Formula & Symmetry & Functional & ΔH$_{f}$ [eV per atom] \\
\hline
WCo$_{2}$Ni$_{2}$Al$_{5}$ & R3m, #160 & DFT-PBEsol & -0.4 \\